{"formula": "trigonal Ba2CoMnO6", "sg": "P-3m1", "xc": "PET-OMat-S (machine-learned potential)", "remark": "doubtful: the cell and its end members may not have kept one structure", "mixing energy relative to BaCoO3 and BaMnO3 in the P63/mmc structure [meV atom⁻¹]": -3.921}